| Formula | Symmetry | Theory | Average DOS within approximately ±0.4 eV of the Fermi level [states/eV per atom] | Excess enthalpy over a mechanical mixture of R3 Ag4Al3 and R3 Cu4Al3 [meV per atom] |
|---|---|---|---|---|
| Ag2Al3Cu2 | P1 | r²SCAN | 0.270 | 32.83 |